DFT results

When orthorhombic Ni5Al (space group Cmmm, orthorhombic) (-1.5% uniaxial strain along [001]) is calculated with DFT (r2SCAN), the computed bandgap is 0.00 eV.
We ran DFT (r2SCAN) on tetragonal TiSn5In2O2 (space group I4/mmm, tetragonal) and found that its volumetric mass density is 6.532 g/cm3, its average nearest-neighbor distance is 2.503 angstrom, its lattice constant a is 6.432 angstrom, its c-axis lattice parameter is 11.10 angstrom, its mean interatomic distance between titanium and its 2 nearest neighbouring atoms is 1.858 angstrom and its mean interatomic distance between tin and its 2 nearest neighbouring atoms is 2.605 angstrom.
When monoclinic BiSbV2O8 (space group P2, monoclinic) is calculated with PET-MAD-S 1.6 (machine-learned potential) (remark: without LO-TO splitting), the maximum zone-center phonon frequency (no LO-TO splitting) is 893 cm⁻¹.
When BeCdO2 (space group Pmc21) is calculated with M06-SX (remark: doubtful: the cell isn't fully relaxed), the cell volume per atom is 10.5 Å3/atom.